First-principles data

crystal	symmetry	functional	minimum optical mode frequency at Γ from a machine-learning force field (MLFF, imaginary modes negative) [cm⁻¹]	highest Γ-point phonon frequency without LO-TO splitting (machine-learning potential) [cm⁻¹]	lowest vibrational wavenumber among modes that double the unit cell (machine-learned force field, negative when imaginary) [cm⁻¹]	most negative phonon frequency (MLIP, 0 if no imaginary modes) [cm⁻¹]	MLIP maximum phonon frequency [cm⁻¹]	mean phonon frequency ⟨ω⟩ (MLIP) [cm⁻¹]
trigonal CoHfSnO6	P321, no. 150	PET-OMat, harmonic, on a structure that the potential relaxed and DFT didn't	99	716	65	0	725	365